With PBEsol + dilute-defect thermodynamics, we obtain for orthorhombic IrSi [Pnma] (0.2 atomic percent excess iridium) (remark: the same calculation in r2SCAN missed its lab check on diffusion in compounds; the perfect crystal would probably distort at 0 K; a lower path may exist; the crystal distorts easily, so it may depend on the cell; may not be converged with the cell's size) an E_a^eff (V_Ir, a axis, 300 °C), formation + migration of 5.58 eV, an E_a^eff (V_Si, a axis, 300 °C), formation + migration of 2.69 eV, an E_a = E_f + E_m for diffusion along [100] mediated by Ir antisite-vacancy pairs at 300 °C, effective value of 2.27 eV, an E_a = E_f + E_m for diffusion along [100] mediated by Si antisite-vacancy pairs at 300 °C, effective value of 10.84 eV, an effective E_a of diffusion by the divacancy mechanism at 300 °C, a direction, sum of formation and migration energies of 5.17 eV and an E_a,eff(Ir_i, ∥a, 300 °C), formation plus migration of 3.08 eV.